According to r2SCAN on HSE06 geometries, an oxygen–germanium divacancy (V_O–V_Ge) in rutile GeO₂ (No. 136) (charge -1, spin 1/2, about Cs symmetry, nucleus: Ge with 6 O at 1.78 to 1.95 Å, 3.34 Å from the atom with the most spin, mean of 2 alike) (remark: the isotropic part lacks core polarization) has an isotropic ⁷³Ge hyperfine constant of 1.95 MHz and a ⁷³Ge axial hyperfine parameter b (defined by A∥ = a + 2b) of -0.07 MHz. According to DD-PBE0 on HSE06 geometries, a B interstitial (Bᵢ) in zinc-blende SiGe (No. 216) (an ordered alloy, charge 0, spin 1/2, about Cs symmetry, nucleus: Ge with 4 Si at 2.41 to 2.47 Å, 3.47 Å from the atom with the most spin) (remark: this charge is never the stable one; the isotropic part lacks core polarization) has an isotropic ⁷³Ge hyperfine constant of -22.1 MHz and a ⁷³Ge axial hyperfine parameter b (defined by A∥ = a + 2b) of 0.49 MHz. According to r2SCAN on HSE06 geometries, a divacancy (V2) (V_Ge–V_Ge) in alpha-Ge (at the measured lattice, charge -1, spin 1/2, about Cs symmetry, nucleus: Ge with 3 Ge at 2.47 to 2.49 Å, 4.39 Å from the atom with the most spin) (remark: this charge is never the stable one; may be spin-contaminated; the isotropic part lacks core polarization) has an isotropic ⁷³Ge hyperfine constant of 27.6 MHz and a ⁷³Ge axial hyperfine parameter b (defined by A∥ = a + 2b) of 2.23 MHz. According to PBEsol on HSE06 geometries, an O–Ge defect pair (Oᵢ–Ge_Si) in α-quartz SiO₂ (charge +1, spin 1/2, about C1 symmetry, nucleus: Ge with 4 O at 1.69 to 1.93 Å, part of the defect, 1.93 Å from the atom with the most spin) (remark: the isotropic part lacks core polarization) has an isotropic ⁷³Ge hyperfine constant of 3.13 MHz and a ⁷³Ge axial hyperfine parameter b (defined by A∥ = a + 2b) of -0.10 MHz.